DFT results

substrate-free Hf$_{0.5}$Zr$_{0.5}$O$_2$ film 6 cation layers thick, cut parallel to the (001) plane of the tetragonal P42/nmc crystal, hkl for a, b, c = 3.6, 3.6, 5.2 Å, Hf and Zr on alternating planes, 1 units of 3 O exchanged for 2 N on each face, per 26 Å² cell by PBEsol on r2SCAN+rVV10 geometries (remark: not checked against measurements; the film left that phase as it relaxed, and what it became depends on the search; the bare film is only metastable) -> substitution energy relative to the bare film per 3 O replaced with 2 N, with NH$_3$ as reactant and H$_2$O as product (negative if favourable) 4.671 eV